Simulation summary

compound & space group & theory & remark & E$_{mix}$ (ref. Nb$_3$S$_4$ and Ta$_3$S$_4$, both P63/m) [meV per atom] \\
\hline
Nb$_5$TaS$_8$ & Pm & rMS-RPBEl & doubtful: it includes the strain energy of another functional's geometry & -2.534 \\